DFT results

Within HSE06, a stack of amorphous HfO2 and amorphous SiO2 between TiN(001) electrodes with 1.7 more O per nm² (remark: one small model of the interface) is found to have a Bader electron transfer from oxide to electrode per interface area of -2.40 per nm².
a stack of monoclinic HfO2(001) between TaN(001) electrodes was studied in PBEsol (remark: one small model of the interface), where its Bader electron transfer from oxide to electrode per interface area equals -1.42 per nm².
a TiN(001)/a-HfO₂/TiN(001) stack with 5.2 additional O atoms per nm² was studied in PBEsol (remark: one small model of the interface), where its Bader electron transfer from oxide to electrode per interface area equals -5.02 per nm².
Within HSE06, a TiN(001)/a-SiO₂/TiN(001) stack with 1.7 additional O atoms per nm² (remark: one small model of the interface) is found to have a Bader electron transfer from oxide to electrode per interface area of -2.30 per nm².
Within LAK, a stack of amorphous Al₂O₃ between Mo(110) electrodes with 6.2 extra O atoms/nm² (remark: one small model of the interface) is found to have a Bader electron transfer from oxide to electrode per interface area of -7.82 per nm².
Within HSE06, a stack of amorphous ZrO2 between TiN(001) electrodes (remark: one small model of the interface) is found to have a Bader electron transfer from oxide to electrode per interface area of -1.29 per nm².